Q: What does r2SCAN on HSE06 geometries give for the Mg_B-V_B complex in zinc-blende BN (charge -1, spin 1/2, about C1 symmetry, nucleus: N with 3 B at 1.48 to 1.51 Å, 2.8 Å from the atom with the most spin) (remark: the ground state is unsure; in a test radical the isotropic part was over 25% off the all-electron value)?
A: The ¹⁴N isotropic hyperfine coupling constant is 28.1 MHz and the dipolar hyperfine coupling T of ¹⁴N (A∥ = A_iso + 2T) is 12.1 MHz.

Task: estimate the hybrid DFT (HSE06) result for Li on Al's site in wurtzite AlN [P63mc] (charge +1, spin 3/2, about C3v symmetry, nucleus: N with 3 Al at 1.87 Å and 1 Li at 2.01 Å, 3.28 Å from the atom with the most spin).
Answer: ¹⁴N isotropic hyperfine coupling constant 5.11 MHz, dipolar hyperfine coupling T of ¹⁴N (A∥ = A_iso + 2T) 3.23 MHz, quadrupolar coupling constant CQ for nitrogen-14 1.24 MHz, quadrupole asymmetry parameter 0.00, spin density integrated over the atom's Voronoi cell 0.236 electrons and site-projected net spin of s character (PAW sphere) 0.009 electrons

Task: estimate the DD-PBE0 on HSE06 geometries result for the point defect Ag_Si in beta-Si₃N₄ [#176] (charge +1, spin 2, about Cs symmetry, nucleus: N with 2 Si at 1.71 Å and 1 Ag at 2.05 Å, 3.08 Å from the atom with the most spin) (remark: the ground state is unsure).
Answer: ¹⁴N isotropic hyperfine coupling constant 6.65 MHz, dipolar hyperfine coupling T of ¹⁴N (A∥ = A_iso + 2T) 6.15 MHz, quadrupolar coupling constant CQ for nitrogen-14 3.44 MHz and spin density integrated over the atom's Voronoi cell 0.547 electrons

Task: estimate the r2SCAN on HSE06 geometries result for the point defect Au_Ga in wurtzite GaN (charge -1, spin 1/2, about C3v symmetry, nucleus: N with 3 Ga at 1.92 Å and 1 Au at 2.15 Å, 2.15 Å from the atom with the most spin) (remark: in a test radical the isotropic part was over 25% off the all-electron value).
Answer: ¹⁴N isotropic hyperfine coupling constant 40.6 MHz and dipolar hyperfine coupling T of ¹⁴N (A∥ = A_iso + 2T) 15.6 MHz